Simulation summary

[r2SCAN] amorphous InGaZnO4 cooled from the melt at 270 K/ps, O atom (bonded to 1 In and 2 Ga; 2.32 Å from the defect) at an O vacancy holding one H (charge +1; as H on metal; the missing O was bonded to 1 In, 1 Ga and 2 Zn; nearest metals Ga at 1.9 Å, Zn at 2.0 Å, In at 2.1 Å, Zn at 2.6 Å and Ga at 3.5 Å) (remark: not checked against measurements; a learned potential made the glass; without the cell's charged background, about 0.2 eV higher per unit of positive charge; with the core hole its sign may differ): initial-state ΔBE(O 1s) vs. the O mean in the defect-free film = 0.31 eV, change in the atom's initial-state O 1s binding energy on introducing the defect = 0.51 eV